Simulation summary

PBEsol gives the band of the antisymmetric C-H stretch of CH3 bonded to N (the lower in wavenumber of 2 such; 7 modes per cell) at the reacting site before the step O-Mo(NMe2)3* → O-MoH(NMe2)2* + MeN=CH2 (earlier: Mo(NMe2)4 binds at O-H and loses NMe2 as HNMe2) on hydroxylated α-cristobalite SiO2(101) (single silanols, 4.9 OH/nm²) (1.6 nm² supercell) (remark: not checked against measurements) an infrared intensity (per cell, field normal to the surface) of 49 km/mol.